compound & space group & case & theory & remark & formation energy [eV] \\
\hline
Zn$_{6}$CdMgSe$_{8}$ & P$\bar{4}$m2 & point defect $\mathrm{V_{Se}}^{0}$ (next to 1 Cd and 3 Zn), 32-atom host supercell, chemical potentials taken from the elemental phases & MACE-MPA-0 (machine-learned potential) & - & 3.06 \\
Ni$_{4}$Pd$_{3}$IrSi$_{8}$ & Cm & point defect $\mathrm{C_{i}}^{0}$, 32-atom host supercell, chemical potentials taken from the elemental phases & HSE06 hybrid DFT & doubtful: it includes the strain energy of another functional's geometry & 2.69 \\
ordered PtS$_{1.25}$Te$_{0.75}$ & Pm & point defect $\mathrm{V_{S}}^{0}$ (site 5 of 5), 24-atom host supercell, chemical potentials taken from the elemental phases & PET-OMat-S (machine-learned potential) & doubtful: it includes the strain energy of another functional's geometry & 1.56 \\
Nb$_{2}$Zr$_{2}$CN & P4mm & point defect $\mathrm{C_{N}}^{0}$, 24-atom host supercell, chemical potentials taken from the elemental phases & r2SCAN meta-GGA & - & 0.93 \\
In$_{2}$RhMg & Cmcm & point defect $\mathrm{V_{In}}^{0}$, 24-atom host supercell, chemical potentials taken from the elemental phases & HSE06 hybrid DFT & doubtful: it includes the strain energy of another functional's geometry & 1.25 \\
NbTi$_{2}$Si$_{2}$ & P4/mbm & point defect $\mathrm{V_{Si}}^{0}$, 30-atom host supercell, chemical potentials taken from the elemental phases & SevenNet-0 (machine-learned potential) & - & 2.81 \\
IrFe$_{7}$ & I4/mmm & point defect $\mathrm{V_{Ir}}^{0}$, supercell of 32 atoms, under iridium-rich conditions & r2SCAN+rVV10 & - & 3.07 \\
Cs$_{4}$Ag$_{2}$PBi & Amm2 & point defect $\mathrm{V_{Ag}}^{0}$, 32-atom host supercell, chemical potentials taken from the elemental phases & r2SCAN meta-GGA & - & 1.20 \\
La10In3Sb3 & P-62m & neutral Sb interstitial, 32-atom cell, from the pure elements & HSE06 hybrid DFT & doubtful: it includes the strain energy of another functional's geometry & -2.15 \\
ZnCd$_{5}$Se$_{6}$ & P1 & point defect $\mathrm{V_{Se}}^{0}$ (site 5 of 6), 24-atom host supercell, chemical potentials taken from the elemental phases & r2SCAN meta-GGA & - & 2.90 \\
Sn$_{4}$S$_{4}$Se$_{3}$Te & Pm & point defect $\mathrm{Li_{i}}^{0}$, 24-atom host supercell, chemical potentials taken from the elemental phases & HSE06+D3(BJ) & doubtful: it includes the strain energy of another functional's geometry & -1.99 \\
HgCd$_{4}$S$_{2}$Se$_{3}$ & P1 & point defect $\mathrm{V_{Se}}^{0}$ (site 2 of 3), 30-atom host supercell, chemical potentials taken from the elemental phases & DFT (PBEsol) & - & 2.13 \\
TlSc$_{3}$B & Pm$\bar{3}$m & point defect $\mathrm{Tl_{Sc}}^{0}$, 35-atom host supercell, chemical potentials taken from the elemental phases & optB88-vdW & doubtful: it includes the strain energy of another functional's geometry & 1.24 \\
ZnCdLa$_{2}$As$_{2}$O$_{2}$ & P$\bar{4}$m2 & point defect $\mathrm{F_{i}}^{0}$, 32-atom host supercell, chemical potentials taken from the elemental phases & r2SCAN+rVV10 & doubtful: the cell, or its vacuum, may be too small for this result & -2.34 \\
InCuNi$_{4}$ & F$\bar{4}$3m & point defect $\mathrm{V_{Ni}}^{0}$, 24-atom host supercell, chemical potentials taken from the elemental phases & HSE06 hybrid DFT & doubtful: it includes the strain energy of another functional's geometry & -3.19 \\
VLiO$_{2}$ & I4$_{1}$/amd & point defect $\mathrm{Li_{i}}^{0}$, 32-atom host supercell, chemical potentials taken from the elemental phases & WC & doubtful: it includes the strain energy of another functional's geometry & 1.60 \\